Simulation summary

compound & symmetry & case & method & remark & result & experimental value \\
\hline
NbMoCo$_{6}$ & P4/mmm, tetragonal & - & PBE & - & electronic density of states near the Fermi level (within about 0.2 eV) 0.921 states/eV per atom; spin polarization around the Fermi energy 8.31 %; largest on-site spin moment 0.285 μ_B & - \\
3C-silicon carbide & - & -0.5% (001) biaxial strain & PBE+D3(BJ) & - & average high-frequency dielectric constant 6.928; directionally averaged long-wavelength refractive index 2.632; signed birefringence (n$_{ε}$ − n$_{ω}$) 0.006 & unstrained SiC (3C, F-43m): electronic permittivity 6.52; unstrained SiC (cubic, F-43m): refractive index 2.65 (at 589 nm); unstrained SiC (α (4H or 6H)): size of the birefringence 0.043 (single crystal, at 589 nm) \\
ordered Ge$_{0.75}$Si$_{0.25}$O$_{2}$ & C2/m, monoclinic & +2.25% axial strain in the [100] direction & PBE+D3(BJ) & - & average electron effective mass 0.28 m0 & - \\
ordered Nb$_{0.5}$Ta$_{0.5}$C & P4/mmm, tetragonal & - & PBE & without LO-TO splitting & highest Γ-point phonon frequency 605 cm⁻¹ & - \\
RuIr$_{3}$O$_{8}$ & R-3, rhombohedral & - & PBE & without LO-TO splitting & highest Γ-point phonon frequency 668 cm⁻¹ & - \\
Mg3Zn2Cd3Se8 & Pm & - & r²SCAN & - & theoretical direct gap E$_{g}$,dir 1.787 eV & - \\
La$_{3}$YO$_{6}$ & P3m1, trigonal & - & LDA & - & theoretical direct gap E$_{g}$,dir 3.813 eV & - \\
PdTe2 & P-3m1 & +2.25% shear strain between [1-100] and [0001] & LDA+SOC & - & electronic density of states near the Fermi level (within about 0.2 eV) 0.495 states/eV per atom & - \\
Al$_{4}$NP$_{2}$As & R3m, rhombohedral & - & GFN1-xTB (tight binding) & - & cell volume per atom 19.3 Å^3/atom & - \\
Hf$_{2}$Nb$_{2}$TaC$_{5}$ & R3m, rhombohedral & - & SevenNet-l3i5 (machine-learned potential) & - & elastic modulus C$_{44}$ 186.3 GPa; Hill-averaged Poisson ratio 0.252; polycrystalline longitudinal elastic wave velocity v$_{l}$ 6.718 km/s; speed of sound (shear waves, polycrystal) 3.868 km/s; elastic Debye temperature θ$_{D}$ 561.5 K & - \\
Tl$_{2}$Fe$_{2}$O$_{3}$ & P2$_{1}$/c, monoclinic & - & r²SCAN & - & largest on-site spin moment 3.520 μ_B & - \\
HfSnO$_{4}$ & Cmmm, orthorhombic & +2.4% (001) biaxial strain & CHGNet 0.3.0+D3(BJ) (machine-learned potential) & - & min. optical phonon freq. at Γ (imag. as negative) 102.1 cm⁻¹ & - \\
CaHgBr$_{3}$ & R3c, rhombohedral & - & PBE+D3(BJ) & doubtful: it includes the strain energy of another functional's geometry & ΔE$_{f}$ -1.44 eV per atom & - \\
CuSnO2 & - & sheet & LDA & doubtful & electronic density of states near the Fermi level (within about 0.2 eV) 0.225 states/eV per atom & - \\
InAlO$_{3}$ & I4/mcm, tetragonal & - & PBEsol & - & cell volume per atom 9.9 Å^3/atom & - \\
Na$_{2}$AgBi$_{3}$S$_{6}$ & C2/m, monoclinic & -1% (001) biaxial strain & PBE & - & cell volume per atom 23.6 Å^3/atom & - \\
simple cubic tin & - & external pressure of 0.5 GPa & PBE & - & electronic density of states near the Fermi level (within about 0.4 eV) 0.597 states/eV per atom & - \\
Na3CuI4 & R-3m & at 0.5 GPa & PBE & - & cell parameter a 4.393 angstrom; c-axis length 44.11 angstrom; density 4.326 g/cc; avg. NN distance r$_{NN}$ 3.099 angstrom; minimum first-shell coordination distance d$_{min}$ of I 2.953 angstrom; longest I bond length in the first coordination shell 3.216 angstrom & - \\
RhCu & P63/mmc & on the lattice of CoCu & PBE & doubtful & electronic density of states near the Fermi level (within about 0.2 eV) 1.212 states/eV per atom & - \\
ordered WHfSe$_{0.5}$Te$_{3.5}$ & P3m1, trigonal & - & rev-vdW-DF2 & - & electronic density of states near the Fermi level (within about 0.4 eV) 0.380 states/eV per atom & - \\
W$_{3}$NbS$_{7}$Se & P3m1, trigonal & - & rev-vdW-DF2 & - & electronic density of states near the Fermi level (within about 0.4 eV) 0.213 states/eV per atom & - \\
CoPd2Fe & Cm & - & revPBE & - & electronic density of states near the Fermi level (within about 0.2 eV) 0.795 states/eV per atom; average electron speed at the Fermi level 3.179 10⁵ m/s; spin polarization around the Fermi energy -67.09 %; largest on-site spin moment 3.099 μ_B & - \\
RbFeSn$_{3}$O$_{8}$ & Cm, monoclinic & - & r²SCAN & - & largest on-site spin moment 4.140 μ_B & - \\
Lu2S3 & R-3c & +1% uniaxial strain along [11-20] & PBEsol & - & hole effective mass m$_{h}$* harmonically averaged over directions 0.480 m0; total energy per atom referenced to zero strain 0.479 meV per atom; tension-positive uniaxial stress 0.724 GPa & - \\